{"compound": "Ti3Co3SiGe2", "space_group": "P-62c", "method": "PBE", "net magnetization [μB/atom]": 0.06}
{"compound": "ThCr2Si2-type LaCo2P2", "method": "PBEsol", "net magnetization [μB/atom]": 0.17, "measured": "saturation moment per atom 0.156 μB (tetragonal, magnetic measurement)"}